Si (001) contacted by InBi | r2SCAN with HSE06 band edges (remark: this method failed its lab check) | Schottky barrier Φn 0.86 eV | Schottky barrier Φp 0.26 eV
interface between Si0.8Zn0.2O1.8 and 4H-SiC | r2SCAN with hybrid band edges (remark: a learned potential made the glass; this method failed a lab check: barrier for electrons) | conduction band offset ΔEc (positive if lower in the semiconductor) 2.124 eV